First-principles data

According to DFT-HSE06, an O vacancy near the interface of nitrided SiO2 on 4H-SiC(11-20) (at a depth of 0.6 Å in amorphous SiO2 from interface 1, 2-fold coordinated by Si) (remark: one site in one model; one charge is only metastable; this method missed its lab check) has a Fermi level above the 4H-SiC VBM at which charge states 0 and -1 have equal formation energy of 4.80 eV, an ε(0/-1) relative to the conduction band minimum of 4H-SiC, measured downward of -1.66 eV, an ε(0/-1) − E_VBM, a-SiO2 of 7.33 eV and an EC − Et (0/-1, a-SiO2) of 0.14 eV.